Calculated properties

* BH3 adsorbate on Ru(0001) predosed with 1.3 hfac per square nanometre, 1.59 nm² cell, hfac: hexafluoroacetylacetonate: rev-vdW-DF2 (remark: this method missed its lab check on clean surfaces; the clean surface's cell may differ in width) adsorption energy penalty vs. the clean surface (positive = weaker binding) -0.06 eV